Computed values

crystal	space group	experimental value	theory	result
YZrSb	I4/mmm	-	r²SCAN+rVV10	density 6.65 g/cm³; energy above competing phases 14 meV/atom; cohesive energy 5.33 eV/atom; states at Fermi level 0.93 per eV per atom
TeO3	Fd-3m	TeO3 (R-3c): density = 5.07 g/cm³	r2SCAN meta-GGA	density 4.63 g/cm³; energy above competing phases 28 meV/atom; cohesive energy 3.60 eV/atom
Ga$_2$Hg$_3$Te$_5$Br$_2$	Amm2, no. 38	-	r²SCAN+rVV10	density 6.51 g/cm³; cohesive energy 2.38 eV/atom
BaSb$_3$Te$_4$	Pm-3m, no. 221	-	DFT (PBEsol)	density 6.32 g/cm³; states at Fermi level 0.68 per eV per atom
NaC3	P-3m1	-	r2SCAN meta-GGA	density 1.58 g/cm³; energy above competing phases 7 meV/atom; cohesive energy 5.97 eV/atom; states at Fermi level 0.29 per eV per atom
Sn$_2$LiAs$_2$	R-3m, no. 166	-	r²SCAN+rVV10	density 5.63 g/cm³; energy above competing phases 5 meV/atom; cohesive energy 3.24 eV/atom; states at Fermi level 0.31 per eV per atom
SnLu$_2$K$_2$O$_6$	Cmcm, no. 63	-	r2SCAN meta-GGA	density 6.00 g/cm³; energy above competing phases 35 meV/atom; cohesive energy 5.49 eV/atom
Ga$_5$NaGe	P4/nmm, no. 129	-	r²SCAN+rVV10	density 5.53 g/cm³; energy above competing phases 167 meV/atom; cohesive energy 2.87 eV/atom; states at Fermi level 0.37 per eV per atom